First-principles data

When the electron-induced heterolytic dissociation Ir(SiH$_{3}$)(CO)$_{2}$ → Ir(CO)$_{2}$⁻ + SiH$_{3}$⁺ in the gas phase is calculated with r²SCAN-D4//ωB97X-D3(BJ) (remark: not checked against measurements), the thermochemical threshold energy at 0 K is 8.95 eV.
We ran RPBE on a 2-atom niobium nucleus on the clean TiN(100) surface (lowest form found, unreacted with the surface) (remark: the same calculation in r2SCAN+rVV10 missed its lab check) and found that its binding energy per atom against isolated adatoms (positive if bound) is 1.35 eV, its energy to detach one atom as an isolated adatom is 2.69 eV, its energy per atom relative to the bulk metal is 2.20 eV and its binding energy per atom against free atoms (positive if bound) is 4.18 eV.
We ran rev-vdW-DF2//r²SCAN+rVV10 on the etch step (*O)2Si(OH)2 + H2O(g) → (*O)Si(OH)3 + *OH (H2O breaking the Si-O back bond, with a neighbouring group of the surface as the proton's relay) on OH-terminated α-quartz SiO$_{2}$(0001) (geminal silanols, 9.7 OH/nm²) (1.44 nm² cell) (remark: r2SCAN+rVV10 missed its lab check on barriers; a higher saddle may lie on the way) and found that its activation barrier (from the adsorbed state) is 1.92 eV, its transition-state energy (relative to the separated reactants) is 1.40 eV and its reverse barrier is 0.45 eV.
When a free-standing [110] NW (diameter 1.28 nm) of tantalum arsenide (I4$_{1}$md) (36 atoms per repeat, as Ta18As18) is calculated with RPBE on rescaled r²SCAN geometries (remark: partly reconstructed from the ideal cut), the density of states at the Fermi level is 0.589 states/(eV atom).
When Bi$_{8}$Pt$_{5}$I$_{3}$ (C2/m) (r2SCAN structure, axes b < c < a) is calculated with LAK (remark: without dispersion, so weakly bound layers or chains may lie too far apart), the product ρλ of resistivity and mean free path (constant mean free path, from the conductivity's mean over directions) is 52.2 ×10⁻¹⁶ Ω m².
When the anation of [Ga(H$_{2}$O)$_{6}$]³⁺ by CH$_{3}$O$_{3}$S⁻ in aqueous medium to yield [Ga(CH$_{3}$O$_{3}$S)(H$_{2}$O)$_{5}$]²⁺ and H$_{2}$O (ligand, in any protonation state: methanesulfonate) is calculated with DLPNO-CCSD(T)/CBS//B3LYP-D4 plus ωB97M-V/SMD solvation with no outer waters (remark: the same calculation in ωB97M-V/SMD missed its lab check; the method's mean absolute error on like measurements is 9.5 log units), the log10 of the binding constant at 25 °C is 5.4.
We ran r²SCAN + Boltzmann transport with electron-phonon scattering on Li2AuGe (F-43m) (remark: this method missed its lab check on Hall coefficients for a constant mean free path) and found that its ordinary weak-field Hall coefficient at 295 K (negative if electron-like) is 1.88 ×10⁻¹⁰ m³/C and its phonon-limited Hall mobility at 295 K is 15 cm²/(V s).
We ran HSE06 on platinum at the gallium position in beta-gallium oxide (on the Ga site with 6 O neighbours at a mean 2.00 Å, net spin 0 μB at charge +1 and 1 μB at charge 0) (remark: the host also self-traps holes; such values missed their lab check) and found that its emission width at 0 K (hole capture at charge 0) is 0.64 eV.
We ran scalar-relativistic ωB97M-V on the Ca–Mo pair (neutral atoms, isolated) (lowest electronic state found, relative to the separate atoms) (remark: not checked against measurements) and found that its interaction energy (0.25 Å apart) is 8892.3 eV, its interaction energy (0.3 Å apart) is 5895.7 eV, its interaction energy (0.35 Å apart) is 4061.3 eV, its interaction energy (0.4 Å apart) is 2807.5 eV, its interaction energy (0.45 Å apart) is 2010.7 eV and its interaction energy (0.5 Å apart) is 1483.4 eV.
We ran r²SCAN+rVV10//rev-vdW-DF2 on the surface reaction CH$_{3}$OH_ads → CH$_{3}$O_ads + H_ads on Mo(110) with 6.2 × 10¹⁴ cm⁻² of preadsorbed Br (1.12 nm² cell) (remark: the same calculation in rev-vdW-DF2 missed its lab check on clean surfaces' barriers) and found that its activation barrier from the adsorbed reactant is 0.46 eV, its reverse activation barrier from the separately adsorbed products is 1.93 eV and its energy of the transition state less that on the clean surface, both relative to the gas is 0.25 eV.
When La on Hf's site next to interstitial H in monoclinic HfO2 (P21/c) (charge -1, spin 1/2, about C1 symmetry, nucleus: Hf with 7 O at 2.04 to 2.24 Å, 5.64 Å from the atom with the most spin) is calculated with DD-PBE0 on HSE06 geometries (remark: hardly checked against measurements for such a metal; this charge is never the stable one; the orbital term is left out, and may be large; the isotropic part lacks core polarization), the isotropic ¹⁷⁷Hf hyperfine coupling a is 14.3 MHz and the axial ¹⁷⁷Hf hyperfine coupling b (A∥ = a + 2b) is -0.39 MHz.
When the aqueous reaction HOCl + GeH2(GeH3)2 → HCl + GeH2(GeH3)(OGeH3) (undissociated molecules at 1 mol/L in pure water, no explicit solvent) is calculated with ωB97M-V/C-PCM//B3LYP-D4 (remark: checked against only a few measurements), the Gibbs energy of reaction at 25 °C is -253.0 kJ/mol.
When a Hf atom (bonded to 4 Cl, and to 2 Ir of the surface) of intact adsorbed HfCl4 on bare Ir(111) (coverage 0.98 per nm²) is calculated with RPBE ΔSCF on r²SCAN+rVV10 geometries (remark: its lab check passed, but had no case like this; its calibration, in a metal, may not carry over; less sure for a transition metal in a compound), the core-level Hf 4f7/2 binding energy (from the Fermi level, calibrated to one measured line) is 15.54 eV.
We ran r²SCAN + spin-orbit coupling on Bi$_{3}$Ba$_{4}$ (I-43d) (r2SCAN structure) (remark: without dispersion, so weakly bound layers or chains may lie too far apart) and found that its ballistic conductance per area (across the (001) plane) is 0.0944 ×10¹⁵ S/m², its ballistic conductance per area (across the (110) plane) is 0.0932 ×10¹⁵ S/m² and its ballistic conductance per area (across the (111) plane) is 0.0959 ×10¹⁵ S/m².
We ran r²SCAN+rVV10 on the short-circuited Ir/BaTiO$_{3}$/Ir heterostructure (tetragonal P4mm film, all layers (001)-oriented) (17 cation planes thick, ending in BaO, fcc Ir strained to fit the film, abrupt single-domain model, planes counted from the interface that the polarization points away from) (remark: not checked against measurements) and found that its density of states at the Fermi level in cation plane 1 is 0.036 per eV per cation, its density of states at the Fermi level in cation plane 2 is 0.086 per eV per cation, its density of states at the Fermi level in cation plane 3 is 0.0010 per eV per cation, its density of states at the Fermi level in cation plane 4 is 0.036 per eV per cation, its density of states at the Fermi level in cation plane 5 is 0.00025 per eV per cation and its density of states at the Fermi level in cation plane 6 is 0.0022 per eV per cation.
We ran r²SCAN-D4/SMD//B3LYP-D4 on the combined attack of HF and H$_{3}$O⁺ in aqueous solution that cleaves the Si–N bond at a Si(OH)-NH vertex of the Si$_{4}$(NH)$_{6}$ cage (silicon nitride cluster model, H on the other vertices) (3 further explicit waters, etchant at 1 mol/L, its parts already together, direct path with no adduct) (remark: this method missed its lab check; ωB97M-V's Si-N barriers are far below those from measured etch rates) and found that its Gibbs energy barrier at 25 °C (largest rise from the reactants or any minimum reached first) is 15.3 kJ/mol and its log10 of the Eyring rate per bond in s⁻¹ (25 °C, 1 mol/L of preassociated etchant) is 10.1.
When vacancy-compensated Ba-doped Pca2₁ HfO$_{2}$, Ba on 3.12% of cation sites and vacancies on 1.56% of O sites ((111) film at -3% biaxial strain, one quasi-random Hf31BaO63 cell) is calculated with r²SCAN+rVV10, the effective coordination number of Ba is 6.8, the mean bond length of Ba is 2.563 Å, the effective coordination number of Hf is 6.6, the mean bond length of Hf is 2.107 Å, the effective coordination number of O is 3.3 and the mean bond length of O is 2.107 Å.
When Ni2HfGa (Fm-3m) is calculated with r²SCAN + Boltzmann transport with electron-phonon scattering (remark: this method missed its lab check), the phonon-limited resistivity at 295 K is 68.1 μΩ cm and the electron mean free path at 295 K, as ρλ over the phonon-limited resistivity is 1.50 nm.
We ran r²SCAN on B-substituted wurtzite AlN (2.08% cation-site substitution) (stress-free, one quasi-random Al47BN48 cell, uniform polarization reversal through the layered hexagonal structure) and found that its spontaneous polarization (half the charge switched along c) is 135.8 μC/cm².
When a pair made of fluorine at an interstitial site and chlorine at the oxygen position in monoclinic zirconia (P2$_{1}$/c) (charge +2, on the O site with 3 Zr at 2.05 to 2.16 Å) is calculated with r²SCAN, the Bader charge of Zr (one atom 2.1 Å from the defect's centre) is 2.62 e, the Bader charge of O (one atom 2.2 Å from the defect's centre) is -1.16 e, the Bader charge of Zr (one atom 2.3 Å from the defect's centre) is 2.68 e, the Bader charge of O (one atom 2.5 Å from the defect's centre) is -1.00 e, the Bader charge of O (one atom 2.6 Å from the defect's centre) is -1.34 e and the Bader charge of O (one atom 2.7 Å from the defect's centre) is -1.30 e.
We ran vdW-DF2 on AlCl3 on clean Ru(0001) (molecular adsorption, coverage 0.99 nm⁻²) (remark: the same calculation in r2SCAN+rVV10 missed its lab check; at best metastable, as a reacted form is lower in r2SCAN+rVV10) and found that its adsorption energy (against half a free Al2Cl6 molecule) is -1.04 eV.
When gaseous LaCl (name: lanthanum monochloride) is calculated with ωB97X-D3(BJ) (remark: a ground state's spin is unsure), the Hirshfeld charge on the La atom is 0.31 e and the Hirshfeld charge on the Cl atom is -0.31 e.
When gas-phase SnH$_{2}$F$_{2}$ fragmenting into SnHF$_{2}$ and atomic hydrogen is calculated with B2GP-PLYP-D3(BJ)//ωB97X-D3(BJ) (remark: not checked against measurements), the bond dissociation energy at 0 K is 3.01 eV.
When P21/c ZrO$_{2}$ doped with 12.5% Ce on cation sites, the dopants filling adjacent cation planes in turn perpendicular to the b axis of the polar phase (stress-free, Zr28Ce4O64 cell) is calculated with HSE06 on r²SCAN+rVV10 geometries (remark: not checked against measurements), the computed band gap (counting any defect levels) is 3.96 eV.